First-principles data

compound, space group, system, method, remark, result
4H-carborundum, -, "silicon monovacancy, 4H polytype, charge -1, spin 3/2, on the hexagonal site of Si, about C3v symmetry, nucleus: C with 4 Si at 1.88 to 1.90 Å, 2.96 Å from the atom with the most spin, mean of 3 alike", DD-PBE0 on HSE06 geometries, -, isotropic ¹³C hyperfine coupling a 4.33 MHz; axial ¹³C hyperfine coupling b (A∥ = a + 2b) 1.08 MHz; net spin on the atom (in its Voronoi cell) 0.029 electrons
cubic carbon, "Fd-3m, no. 227", "substitutional nitrogen next to a single vacancy, charge -2, spin 1/2, about Cs symmetry, nucleus: C with 3 C at 1.48 to 1.51 Å, with the most spin, mean of 2 alike", r²SCAN on HSE06 geometries, in a test radical the isotropic part was over 25% off the all-electron value, isotropic ¹³C hyperfine coupling a 233 MHz; axial ¹³C hyperfine coupling b (A∥ = a + 2b) 42.4 MHz